DFT results

## Pt2SnTiS8 (P2/m), neutral S antisite on the Pt site (site 2 of 2), 24-site supercell, all Δμ = 0 relative to the elemental phases
PET-OMat-S (machine-learned potential) results
remark: doubtful: it includes the strain energy of another functional's geometry
E_form: 2.73 eV

## CuPd15Ag20 (Cm)
r2SCAN results
density of electronic states g(E) within roughly 0.4 eV on either side of the Fermi level: 0.348 states/eV per atom

## Zn3HgCd2Se6 (P3m1)
RS-DDH results
calculated largest eigenvalue gap in the neighborhood of the Fermi level: 1.118 eV
calculated HOMO-LUMO gap: 1.118 eV

## Ca2Cs2PAs (P4mm), Ag dopant on a Ca site, 1/8 substitution
optB88-vdW results
calculated largest eigenvalue gap in the neighborhood of the Fermi level: 1.035 eV
calculated HOMO-LUMO gap: 0.000 eV

## SnMgCs2Te4 (I-42m), Ba dopant on a Cs site, 1/8 substitution
HSE06 results
ΔE_sub: -0.49 eV

## Co2FeAlMn4C8 (C2)
HSE06 results
remark: doubtful
ΔH_f: 0.92 eV atom⁻¹

## Ag3Cu4 (R-3m)
MACE-MPA-0 (machine-learned potential) results
wavenumber of the lowest-lying optical phonon at the Brillouin zone centre (negative if imaginary): 35.98 cm-1

## Pt4Zr2HfSb4 (I-42m), neutral Sb vacancy (4-fold site), 33-site supercell, all Δμ = 0 relative to the elemental phases
SevenNet-l3i5 (machine-learned potential) results
E_form: 2.25 eV